Calculated properties

According to PBE0-D3(BJ)/SMD//B3LYP-D4, the cluster-model (Si10, H-capped, (111)-like) corner SiH-Si bond under oxidation by H2O2 with NH3 in aqueous solution (explicit solvation +3 H2O, 1 M etchant, components pre-bound, alternative to the lowest path located, stepwise oxidation) (remark: this method missed its lab check) has a Gibbs free energy barrier at 25 °C (largest rise from the reactants or any preceding minimum) of 80.8 kJ mol⁻¹.
According to r2SCAN+rVV10, initially bare Si(100), with buckled dimers (p(2×2)), after adsorbing 6.8 HCl per nm² (1.18 nm² cell) (remark: a rebuilt layer, which a real surface needn't reach) has a mean net Bader charge before modification, lifted surface Si atoms bonded to 3 added Cl atoms of -0.35 e.
At the PBEsol ΔSCF on r2SCAN+rVV10 geometries level, a surface Hf atom (bonded to 4 O and 2 F, and to N of the adsorbate; 1.0 Å below the adsorbate-free surface's top heavy atom) beside intact adsorbed NH3 on fluorinated monoclinic HfO2(001), with 7.6 bridging F per nm² (coverage 0.95 per nm²) (remark: its lab check passed, but had no case like this; one of several forms of this termination; the surface is metastable, as it has a lower form; less sure for a transition metal in a compound) shows a Hf 4f7/2 binding energy shift relative to the substrate peak of 0.06 eV.
At the CCSD(T)//ωB97X-D3(BJ) level, the gas-phase protolysis InCp + CH3OH → In(CH3O) + CpH shows a ΔH_r(T = 298 K) of 76.8 kJ mol⁻¹.
At the PBEsol level, antipolar orthorhombic (Pbca) HfO2 with Ca on 3.12% of the cation sites and Mo on 3.12% of the cation sites (stress-free, one quasi-random Hf30CaMoO64 cell) (remark: not checked against measurements) shows an energy difference from the polar Pca2_1 phase, E − E(Pca2_1) of -17.2 meV per formula unit.
At the LC-ωPBE-D3(BJ)/SMD//B3LYP-D4 level, H3PO4-assisted hydrolysis of the Si–O bond in the silicon oxynitride cluster model SiF3-OSi(NH2)3 in aqueous solution (extra explicit waters: 3, etchant: 1 M, mechanism: associative) (remark: this method missed its lab check; the change with temperature is unreliable; another of the molecules may react from a side branch more easily) shows a log10 of the pseudo-first-order Eyring rate constant per bond in s⁻¹ at 80 °C and 1 mol/L etchant of 6.7 and a log10 of the pseudo-first-order Eyring rate constant per bond in s⁻¹ at 160 °C and 1 mol/L etchant of 7.6.
At the r2SCAN level, a Zn atom (bonded to 4 O; 3.86 Å from the defect) at an O vacancy with one H 2.2 Å away (charge -1; as H on metal; the missing O was bonded to 3 In and 1 Ga; the metals nearest to the vacant site are Ga at 1.6 Å, In at 2.2 Å, In at 2.5 Å, In at 2.5 Å and Ga at 3.4 Å) in amorphous mixed oxide of indium, gallium and zinc in the atomic proportions 2:1:2 (remark: such values missed their lab check; a learned potential made the glass; it may ionize in a larger cell; metals trap two of the electrons, and in HSE06 such forms are almost never as stable as charge +1) shows an electric quadrupole interaction constant C_Q(⁶⁷Zn) of 21.6 MHz and a quadrupolar asymmetry parameter η_Q of 0.87.
According to DD-RSH-CAM, Pb(B) in BN [F-43m, No. 216] (remark: a further charge may be stable; this method missed its lab check) has a highest stable defect charge state of 1 e and a lower end of the stable charge-state range of 0.00 e.
At the HSE06 on r2SCAN geometries level, a Zn atom (bonded to 4 O; 3.24 Å from the defect) at an O vacancy (charge 0; the missing O was bonded to 3 In and 1 Zn; nearest metals In at 2.0 Å, Zn at 2.4 Å, In at 2.5 Å, In at 2.5 Å and In at 3.0 Å) in amorphous In-Ga-Zn oxide (In:Ga:Zn = 1:3:6) (remark: such values missed their lab check; a learned potential made the glass; it may ionize in a larger cell) shows an electric quadrupole interaction constant C_Q(⁶⁷Zn) of 20.8 MHz.
According to PBEsol, the band of the symmetric N-C stretch of CH3 bonded to N (3 modes per cell) at the reacting site after the step Si-H* + Hf(NMe2)4 → Si-Hf(NMe2)3* + HNMe2 on Si0.5Ge0.5(100)-(2×1):H (one H bonded to each dimer atom) (computational cell 1.2 nm² in area) (remark: not checked against measurements; one random arrangement of the alloy; the product may have lower forms; rough, from few k-points) has an I_IR per cell (in-plane, x + y) of 350 km/mol.
According to r2SCAN, a Ga atom (bonded to 5 O; to 4 O without the defect; 2.44 Å from the defect) at an O vacancy holding two H (charge +2; as one H on metal and a hydroxyl; the missing O was bonded to 1 In and 2 Ga; nearest metals Ga at 1.9 Å, In at 2.2 Å, Ga at 2.5 Å, Ga at 2.8 Å and Ga at 3.6 Å) in amorphous In-Ga oxide (In:Ga = 1:2) (remark: not checked against measurements; a learned potential made the glass; without the cell's charged background, about 0.2 eV higher per unit of positive charge; with the core hole its sign may differ) has a Ga 1s binding energy shift in the initial-state approximation, relative to the Ga mean in the pristine film of -0.12 eV and an initial-state Ga 1s core-level shift (CLS) from the same atom's binding energy in the pristine structure of 0.14 eV.
At the PBEsol ΔSCF on r2SCAN+rVV10 geometries level, a Cl atom (in ClH2Si; bonded to Si, and to La of the surface) of reacted SiH2Cl2 (split into ClH2Si (on La and O) and Cl (on La)) on bare hexagonal La2O3(0001) (coverage 0.83 per nm²) (remark: its lab check passed, but had no case like this; other products may be lower; a little less sure, as it converged slowly) shows a Cl 2p3/2 binding energy (referenced to the vacuum level of the adsorbate-free surface, calibrated to one measured line) of 204.31 eV.
According to HSE06, Ir(Mo) in 2H-MoSe2 [P63/mmc, No. 194] (Δμ_i = 0 for all elements, relative to the elemental phases) (remark: a lower state may be missing; a hybrid suits this metal reservoir poorly; not checked against measurements) has an E_form (E_F at midgap) of 3.15 eV, a defect charge state q (E_F at midgap) of 0.00 e, a defect formation energy ΔH_D,q (q = 0, E_F = E_V) of 3.15 eV and a defect formation energy ΔH_D,q (q = -1, E_F = E_V) of 4.29 eV.
At the r2SCAN level, an O atom (bonded to 1 Ga and 2 Zn; 3.60 Å from the defect) at an O vacancy holding one H (charge +1; as H on metal; the missing O was bonded to 1 Ga and 3 Zn; nearest metals Ga at 1.9 Å, Zn at 2.0 Å, Zn at 2.5 Å, Zn at 2.6 Å and Zn at 3.5 Å) in amorphous Ga-Zn oxide (Ga:Zn = 1:2) (remark: not checked against measurements; a learned potential made the glass; without the cell's charged background, about 0.2 eV higher per unit of positive charge; with the core hole its sign may differ) shows an O 1s binding energy shift in the initial-state approximation, relative to the O mean in the pristine film of -0.79 eV and an initial-state O 1s core-level shift (CLS) from the same atom's binding energy in the pristine structure of 0.01 eV.
According to RPBE//r2SCAN+rVV10, the etch step *WOF2 + *F → WOF3(g) (the W is an adatom, and takes F from the terrace) on W(110) with 0.9 F per nm² on its terrace (1.13 nm² cell) (remark: not checked against measurements; the open-shell product is less sure; the saddle may be that of another motion) has an overall barrier including desorption (largest rise from any state to a later one) of 3.08 eV.
According to harmonic transition-state theory on r2SCAN+rVV10//rev-vdW-DF2, CH3OH(a) → CH3O(a) + H(a) on Ir(111) precovered with 1.9 hexafluoroacetylacetonato ligands/nm² (1.61 nm² cell, hfac: hexafluoroacetylacetonate) (remark: the same calculation in rev-vdW-DF2 missed its lab check on clean surfaces' barriers; the barrier may be too high, as the path starts above the reactants' lowest state; any barrier to entering the layer is left out) has a base-10 logarithm of the reaction probability per incident gas molecule at 300 °C, if not blocked by the layer of -2.2.